DFT results

sinoite (disilicon dinitride oxide), C–P complex (CN–PSi), charge -1, spin 1/2, about C1 symmetry, nucleus: Si with 1 O at 1.63 Å and 3 N at 1.71 to 1.74 Å, 3.0 Å from the atom with the most spin by r²SCAN on HSE06 geometries (remark: this charge is never the stable one) => integrated spin magnetization in the atom's Voronoi volume 0.012 electrons
amorphous In-Ga-O with In:Ga = 1:5, O atom (bonded to 2 In and 1 Ga; 3.18 Å from the defect) at interstitial H (charge -1; as a hydroxyl; nearest metals Ga at 2.4 Å, Ga at 2.7 Å, In at 2.7 Å, Ga at 2.8 Å and In at 3.2 Å) by LAK on r²SCAN geometries (remark: such values missed their lab check; a learned potential made the glass; it may ionize in a larger cell; metals trap two of the electrons, and in HSE06 such forms are almost never as stable as charge +1) => ¹⁷O quadrupole coupling constant (C_Q) 4.28 MHz
amorphous SiO2 with 2.1 OSiMe3 and 2.1 OH per nm², etch step (*O)3Si(OH) + HF(g) + NH3(g) → (*O)3SiF + H2O(g) + NH3(g) (HF replacing OH, with NH3 as the proton's relay), at the Si that starts bonded to O at 1.60, O at 1.61, O at 1.62 and O at 1.65 Å, whose 1.62 Å bond breaks, 1.45 nm² cell by RPBE//r²SCAN+rVV10 (remark: not checked against measurements; one patch of a glass that a learned potential made; one site of one small amorphous model) => relative energy of the separated products (separated reactants = 0) -0.23 eV, reaction energy from separated reactants to adsorbed products -0.63 eV, E<sub>des</sub> (both gaseous products together) 0.40 eV
interstitial H near the interface of Al2O3 on Al0.25Ga0.75N(0001), 0.9 Å into the Al0.25Ga0.75N from interface 2, the N face, (000-1), of Al0.25Ga0.75N against Al2O3, bonded to 1 N at charge +1, bonded to 2 Al at charge -1, Fermi level at the VBM of Al0.25Ga0.75N, against H2 molecules by DFT (r2SCAN) (remark: one site in one model; not checked against measurements) => formation energy, charge state +1 -1.58 eV
isolated Ru adatom at the B-type step of Ru(0001), triangular microfacet, with every third step-edge site occupied by Ni by transition-state theory on PBEsol (remark: the same calculation in r2SCAN+rVV10 missed its lab check on barriers; functionals disagree on its spin; the added element's arrangement is assumed) => hop frequency per pathway for crossing the descending step at 25 °C 9.5 s⁻¹, hop frequency per pathway for crossing the descending step at 100 °C 1900 s⁻¹, hop frequency per pathway for crossing the descending step at 250 °C 800000 s⁻¹, hop frequency per pathway for crossing the descending step at 400 °C 2.3e+07 s⁻¹
SiH3N(CH3)2 adsorbed on Co/Si-terminated CoSi(100) precovered with 1.9 (EtCp) per nm², 1.56 nm² cell by RPBE//rev-vdW-DF2 (remark: the same calculation in rev-vdW-DF2 missed its lab check on clean surfaces; an adsorbed state may be short-lived; it may split as it lands; the clean surface's cell may differ in width) => change in adsorption energy relative to the clean surface (positive = weaker binding) 0.77 eV
bare β-Si3N4(0001), C atom (in C12H9Co2O6; bonded to C and 2 Co, and to Si of the surface) of reacted dicobalt hexacarbonyl tert-butylacetylene (split into C12H9Co2O6 (on N and Si) and H (on N)), coverage 0.67 per nm² by HSE06 ΔSCF on r²SCAN+rVV10 geometries (remark: not checked against measurements; the surface is metastable, as it has a lower form; other products may be lower) => core-level C 1s binding-energy shift (relative to C bonded to H, C and 2 Co in gaseous CCTBA) -1.26 eV
zinc oxide, N–Zn complex (N<sub>O</sub>–Zn<sub>i</sub>), in its lowest form at each charge by hybrid DFT (HSE06) (remark: not checked against measurements) => ε(+2/+1) − E<sub>VBM</sub> at ΔV/V = -1.5% (hydrostatic) 0.121 eV, ε(+2/+1) − E<sub>VBM</sub> at ΔV/V = +1.5% (hydrostatic) 0.216 eV, (+2/+1) charge transition level above the VBM at -2% biaxial strain in the (001) plane 0.024 eV, (+2/+1) charge transition level above the VBM at +2% biaxial strain in the (001) plane 0.352 eV, ε(+2/+1) − E<sub>VBM</sub> for the lowest-energy orientation under [100] uniaxial stress at -1% strain 0.118 eV, ε(+2/+1) − E<sub>VBM</sub> for the lowest-energy orientation under [100] uniaxial stress at +1% strain 0.165 eV
gaseous Mn(C11H12N)(CO)3, from the crystal with space group P-1, 2 formula units per primitive cell by rev-vdW-DF2 => total dipole moment 5.29 D, lowest harmonic vibrational wavenumber 25 cm⁻¹, d<sub>avg</sub>(Mn–C) 2.033 Å
gas-phase formation of Al(CH<sub>3</sub>)ClF and SiF<sub>3</sub>CH<sub>3</sub> from Al(CH<sub>3</sub>)<sub>2</sub>Cl and SiF<sub>4</sub> via ligand exchange by transition-state theory with Eckart tunneling on ωB97M-V//ωB97X-D3(BJ) (remark: not checked against measurements) => log10 k<sub>HPL</sub> at 100 °C (k in cm³/molecule/s) -20.8, log10 k<sub>HPL</sub> at 200 °C (k in cm³/molecule/s) -19.5, log10 k<sub>HPL</sub> at 300 °C (k in cm³/molecule/s) -18.7, log10 k<sub>HPL</sub> at 400 °C (k in cm³/molecule/s) -18.1
normal Si–O bond close to the interface of HfO<sub>2</sub>/SiO<sub>2</sub> on Si(110), 1.0 Å into the amorphous SiO2 from interface 1, the upper (110) face of Si against SiO2, total charge 0, reaction: among the atoms of Si-O + H2O, a step that breaks O-H and forms O-H, O-Hf and Si-O by r²SCAN+rVV10 (remark: one path at one site in one model; a more direct path may be much lower; may include a change elsewhere in the stack; not checked against measurements) => E<sub>a</sub> (forward) 0.69 eV, E<sub>a</sub>,rev 0.36 eV
reaction Ru(dmbd)(CO)3* → Ru(CH3C(CH2)C(CH2)CH2)(CO)3* + H* on Al-terminated RuAl(100) precovered with 1.9 CH3CH(CH2)CH3 per nm², 1.61 nm² cell, dmbd: 2,3-dimethylbutadiene by rev-vdW-DF2 (remark: this method missed its lab check on clean surfaces' barriers; DFT didn't follow the whole path) => activation energy from the adsorbed reactant 1.27 eV
second transition state in the aqueous cleavage of the Si-Si bond of Si(OH)2-Si on an edge of a ten-atom cage cut from silicon and capped with H, as on a (100) face (a cluster model of silicon) by acid hydrolysis with H3O⁺, 3 further explicit waters, etchant at 1 mol/L, direct path with no adduct; at this point: 2 H transfers by ωB97M-V/SMD//B3LYP-D4 => IAO net charge q(Si) of the central atom 1.57 e, IAO charge on the leaving Si -0.29 e
a Ga vacancy near the interface of Si3N4 on the polar faces of Al0.25Ga0.75N, 5.8 Å into the Al0.25Ga0.75N from interface 1, the metal face, (0001), of Al0.25Ga0.75N against Si3N4, at a site bonded to 4 N by HISS (remark: one site in one model; a metastable level in HSE06; the defect moves or rebonds away from this site; the same calculation in HSE06 missed its lab check) => (+3/0) charge transition level above the VBM of Al<sub>0.25</sub>Ga<sub>0.75</sub>N 1.51 eV
tetragonal (P42/nmc) ZrO<sub>2</sub> co-doped with 6.25 at.% Ca and 6.25 at.% Mo (cation basis), stress-free, one quasi-random Zr28Ca2Mo2O64 cell by r²SCAN+rVV10 => V per cation 33.94 Å3
indium gallium zinc oxide (space group R3m, rhombohedral), Ag substitutional on Zn (AgZn), ordered model, charge +1, no free-carrier scattering, 1e20 defects/cm³, averaged over directions by PBEsol (partly with r²SCAN force constants) + T-matrix and Boltzmann transport (remark: the same calculation in r2SCAN missed its lab check on dopants that give free carriers; the defect's scattering is probably a little low; the real, disordered material conducts heat much less well) => LTC at 300 K with the defect modelled solely by changes in interatomic force constants 18.6 W/mK